First-principles data

We ran r2SCAN meta-GGA on GaZnSc4 (space group C2/m, No. 12) and found that its Ga 4p orbital occupancy per atom is 2.8 and its band center ε_4p − EF of occupied Ga states is -2.12 eV.

We ran r2SCAN shifted to the HSE06 gap on Bi2Ba3O8 (space group R-3m, No. 166) and found that its lowest photon energy with direct absorption coefficient α_dir ≥ 1 μm⁻¹ is 2.98 eV, its computed E_onset − Eg is 0.04 eV, its lowest photon energy with direct absorption coefficient α_dir ≥ 10 μm⁻¹ is 3.55 eV, its coefficient of direct absorption for 589 nm light is 0.00 per μm and its theoretical maximum power conversion efficiency of a 0.5 μm thick solar cell from direct absorption is 4.9 %.

When 119Sn Mössbauer spectroscopy of SnTiTe3 (space group Pnma, No. 62) is calculated with r2SCAN+rVV10, the Sn isomer shift relative to CaSnO3 or SnO2 is 3.22 mm/s, the QS(Sn) is 0.59 mm/s, the zz component of the Sn electric-field-gradient tensor in its principal axis system is -6.66 ×10²¹ V/m² and the EFG asymmetry parameter η at the Sn site is 0.69.

When CoBaAs2 (space group Fmm2, No. 42) is calculated with r2SCAN meta-GGA, the mean Bader charge on barium atoms is 1.28 e, the mean Bader charge on cobalt atoms is 0.15 e and the mean Bader charge on arsenic atoms is -0.72 e.

When Zr5Te4 (space group I4/m) is calculated with r2SCAN meta-GGA, the elastic constant C11 is 107 GPa, the elastic constant C12 is 60.8 GPa, the elastic constant C13 is 49.2 GPa, the elastic constant C33 is 120 GPa, the elastic constant C44 is 47.5 GPa and the elastic constant C66 is 31.0 GPa.

We ran r2SCAN meta-GGA on W2ScLaC3 (space group Cm, No. 8) and found that its zz component of the La electric-field-gradient tensor in its principal axis system is -14.1 ×10²¹ V/m², its EFG asymmetry parameter η at the La site is 0.70, its magnitude of the La quadrupole coupling constant is 70.2 MHz, its La NQR frequency ν_NQR (highest line) is 14.2 MHz, its zz component of the Sc electric-field-gradient tensor in its principal axis system is 1.63 ×10²¹ V/m² and its EFG asymmetry parameter η at the Sc site is 0.17.

When GaAu4Ca5 (space group P4/mmm, No. 123) is calculated with r2SCAN meta-GGA, the real relative permittivity (n² − k²) at 633 nm is -6.7 and the imaginary part of the dielectric constant at a wavelength of 633 nm is 4.6.

We ran r2SCAN+rVV10 on AuSnSe4 (space group C2/m) and found that its zz component of the Sn electric-field-gradient tensor in its principal axis system is 4.52 ×10²¹ V/m² and its EFG asymmetry parameter η at the Sn site is 0.03.

When Rb4AsH (space group C2/c, No. 15) is calculated with r2SCAN+rVV10, the cell volume per atom is 41.5 Å³ per atom.

When CrPd4Cu (space group P4/mmm) is calculated with r2SCAN meta-GGA, the mean Bader charge on chromium atoms is 0.88 e, the mean Bader charge on palladium atoms is -0.29 e and the mean Bader charge on copper atoms is 0.26 e.

We ran r2SCAN+rVV10 on Fr2GeSe4 (space group C2/m) and found that its computed min. direct gap is 2.07 eV, its computed electronic band gap Eg with SOC included is 1.93 eV and its computed direct band gap with SOC is 2.05 eV.

When Al2InPt2PdZr3 (space group Amm2, No. 38) is calculated with r2SCAN meta-GGA, the In 5s orbital occupancy per atom is 1.1, the band center ε_5s − EF of occupied In states is -6.52 eV, the In 5p orbital occupancy per atom is 2.4, the band center ε_5p − EF of occupied In states is -3.10 eV, the Al 3p orbital occupancy per atom is 2.4 and the band center ε_3p − EF of occupied Al states is -3.21 eV.